First-principles data

[PBE0-D3(BJ)] gaseous AuCl(SMe2): d(Au-Cl), centre to ligand = 2.241 Å, d(Au-S), centre to ligand = 2.254 Å, q_IAO of the central Au = 0.30 e, q(Au) of the central atom from Bader analysis = 0.21 e